First-principles data

PBEsol+DMFT run on NiCoRu₂Sr₄Si₄ [I4̄2m] finished: largest screened d-shell local moment in the paramagnetic phase = 0.070 μ_B, maximum instantaneous local moment of a d shell = 1.385 μ_B, quasiparticle mass enhancement factor m*/m_b = 1.073
BEEF-vdW run on 2H delafossite cuprous aluminate, (101̄0) facet, film 7.4 angstroms in thickness finished: E_vac − E_CBM = 3.6 eV
v2-sregTM run on CsPO₂H₂ [Pnma], (010) facet, film 9.9 angstroms in thickness finished: E_vac − E_CBM = 0.6 eV
r²SCAN run on Al₃Mo₂V₂ [R3̄m], neutral vanadium vacancy (Vac(V)), 28-atom host supercell finished: mean outward relaxation of the nearest neighbours around the defect = -0.106 Å, maximum host-atom displacement = 0.266 Å